Calculated properties

1. GaBSb2 [R3m], neutral Sb-on-B antisite, 28-atom cell: DFT (LDA) DOS within ~0.4 eV of EF 0.146 states/eV per atom
2. rhombohedral Si2CGe [R3m, rhombohedral], B atom occupying a C lattice site, 1 out of 7: GFN1-xTB (tight binding) DOS within ~0.4 eV of EF 0.142 states/eV per atom